First-principles data

orthorhombic GaCu3Ti [No. 63]
functional: r2SCAN
magnitude of e²qQ/h at the Ga site: 16.8 MHz
highest NQR transition frequency for Ga: 8.53 MHz

trigonal HgKCsF6 [No. 156]
functional: r2SCAN
minimum Hg–F interatomic distance: 2.08 Å
minimum K–F interatomic distance: 2.94 Å
minimum Cs–F interatomic distance: 2.96 Å

tetragonal BiCa2As [No. 123]
functional: r2SCAN+rVV10
ε1 at 633 nm: -1.0
imaginary part of the dielectric constant at a wavelength of 633 nm: 1.8

Li4CrW2SbO12 [P1]
functional: r2SCAN+U
mean Cr spin moment together with the spin it induces in its surroundings: 3 μB